First-principles data

According to DFT-r2SCAN, a neutral Co antisite on the Pt site (Co$_{Pt}$) in CoPtGe$_2$ [P2$_1$/m, No. 11] (supercell size: 32 atoms) has a density of states within about 0.4 eV of the Fermi energy of 0.329 states/eV per atom.
According to DFT (LDA), a Ti-on-Nb substitution (Ti$_{Nb}$) in LiNbTe$_2$ [P6$_3$/mmc, No. 194] (1 in every 8 substituted) (remark: doubtful: it includes the strain energy of another functional's geometry) has a substitution energy E$_{sub}$ of -0.5 eV.
According to PET-MAD-S 1.6 (machine-learned potential), a S-on-Te substitution (S$_{Te}$) (site 1 of 2) in La$_8$GeP$_3$Te$_4$ [R$\bar{3}$m, No. 166] (1 in every 8 substituted) has a substitution energy E$_{sub}$ of -0.9 eV.
At the DFT-PBEsol level, the (11-20) surface of BaSrPtZn [R3m] (6.7 Å film) shows an E$_{surf}$ of 0.6 J/m².
At the SevenNet-0 (machine-learned potential) level, Ge6TeSe5 [Cm] (remark: without LO-TO splitting) shows an ω$_{max}$(Γ) of 179 cm^-1.
According to HSE06+D3(BJ), UO$_2$Br [Cmcm, No. 63] has a magnetization M of 0.2 μB per atom.
According to DFT-HSE06, a neutral Au antisite on the Mg site (Au$_{Mg}$) (next to 2 Au, 4 Mg and 6 Pt) in Mg$_6$Pt$_5$Au [P2/m, No. 10] (supercell size: 24 atoms) has a density of states within about 0.4 eV of the Fermi energy of 0.189 states/eV per atom.
According to GLLB-SC, HgMg$_2$S$_2$Se [Cm, No. 8] has a calculated band gap E$_g$ of 1.7 eV.
At the r2SCAN+D3(BJ)-ATM level, a Cl-on-Se substitution (Cl$_{Se}$) in a sheet of MoSSe (1 in every 12 substituted) shows a calculated largest spacing between adjacent energy levels near the Fermi level of 1.437 eV and a calculated energy of the lowest unoccupied state relative to the highest occupied state of 0.000 eV.
At the optB88-vdW level, a Se-on-Br substitution (Se$_{Br}$) (site 3 of 3) in Sc$_2$H$_2$ClBr$_3$ [P3m1, No. 156] (1 in every 12 substituted) (remark: doubtful: the moment doesn't fit the electron count, so bands are partly filled on this k-mesh) shows a M$_{tot}$ per cell of 0.782 Bohr magnetons and a largest atomic spin magnetic moment of 0.335 Bohr magnetons.
At the rev-vdW-DF2 level, YAlGe [I4/mmm] shows a density of states within about 0.4 eV of the Fermi energy of 0.435 states/eV per atom.
At the SCAN+rVV10 level, a neutral Al vacancy (V$_{Al}$) in Sc$_2$IrAl [P4/mmm, No. 123] (32-atom supercell, referenced to the pure elements) (remark: doubtful: it includes the strain energy of another functional's geometry) shows a defect formation enthalpy ΔH$_f$ of 1.7 eV.
At the DFT-r2SCAN level, the (10$\bar{1}$0) Sc$_2$AuAl$_3$ surface [P6$_3$/mmc, No. 194] (film thickness 4.6 Å) shows an E$_{surf}$ of 1.4 J/m².
According to DFT-r2SCAN, ordered MoSTe$_{0.5}$Se$_{0.5}$ [Imm2, No. 44] has a D$_{calc}$ of 6.023 g/cm^3, an average nearest-neighbor distance of 2.484 Å, an a-axis length of 6.869 Å, a unit cell dimension b of 7.313 Å, a unit-cell parameter c of 10.16 Å and a mean Mo–neighbor distance (6 nearest neighbors) of 2.543 Å.
According to MACE-MPA-0 (machine-learned potential), HgPbGe$_4$Se$_4$Te$_2$ [Cm, No. 8] has a cell volume per atom of 26 Å^3/atom.
At the DFT (LDA) level, the (001) surface of WSTe [F-43m] (15.2 Å film) (remark: doubtful: it includes the strain energy of another functional's geometry) shows an E$_{surf}$ of 0.7 J/m².
According to DFT-HSE06, the (010) surface of Ba3IrO6 [C2/m] (6.0 Å film) (remark: not the ground state) has a calculated band gap E$_g$ of 2.0 eV.
According to SG4, a Sb-on-Te substitution (Sb$_{Te}$) (4-fold site) in Sc$_4$GeTe$_4$ [C2/m, No. 12] (1 in every 24 substituted) (remark: doubtful: it includes the strain energy of another functional's geometry) has a substitution energy E$_{sub}$ of 1.5 eV.
At the optPBE-vdW level, Cu$_9$GaAl$_2$ [P4/mmm, No. 123] shows a density of states within about 0.4 eV of the Fermi energy of 0.285 states/eV per atom.
At the BLYP level, In substituting for Zn (site 3 of 7) in MgZn7S7Te [P1] (1 in 14) (remark: doubtful: it includes the strain energy of another functional's geometry) shows a substitution energy E$_{sub}$ of 1.8 eV.
According to TASK, a neutral Rh vacancy (V$_{Rh}$) in Sc$_2$RhZn [Fm$\bar{3}$m, No. 225] (supercell size: 32 atoms) has a density of states within about 0.4 eV of the Fermi energy of 0.533 states/eV per atom.
According to vdW-DF-C09, a neutral N interstitial in La2Ag3Cu2 [C2/m] (28-atom cell, from the pure elements) (remark: doubtful: it includes the strain energy of another functional's geometry) has a defect formation enthalpy ΔH$_f$ of -1.9 eV.
At the DFT-PBEsol level, Sc$_5$AsSe$_5$ [C2/m, No. 12] shows a Debye temperature from elastic constants of 379.2 K.
At the DFT-PBEsol level, a neutral Co vacancy (V$_{Co}$) in Ca$_3$CoRhO$_6$ [R$\bar{3}$c, No. 167] (supercell size: 44 atoms) (remark: doubtful: the run may have ended in a false, metastable or unconverged electronic or spin state) shows a density of states within about 0.4 eV of the Fermi energy of 0.542 states/eV per atom and a spin polarisation of the electronic states near the Fermi level of -35.41 %.